First-principles data

Formula & Space group & Case & Theory & E_strain [meV per atom] & Average in-plane normal stress (+ tensile, − compressive) [GPa] \\
\hline
Ag2CdI4 & I-42m & +1.2% biaxial strain in the (100) plane & PET-OMat-S (machine-learned potential) & 0.395 & 0.139 \\